First-principles data

When the (010) surface of BaGa2As2 (P21/c) (20.2 Å film) is calculated with PBE0@PBE, the calculated direct band gap is 1.891 eV.

We ran DFT-HSE06 on a slab model of the (110) surface of thorium(IV) silicate (thickness ≈ 13 Å, Se substituted for the outermost O) and found that its calculated direct band gap is 2.659 eV.